Within r2SCAN+rVV10, MgCN2 (#166) is found to have a net magnetic moment μ of 0.0 μ_B/atom.
Li4NpO5 (I4/m) was studied in r²SCAN, where its maximum atomic magnetic moment μ_max equals 0.97 μ_B, its net magnetization equals 0.00 T and its lowest energy among non-FM spin configurations, referenced to FM equals -4 meV per magnetic atom.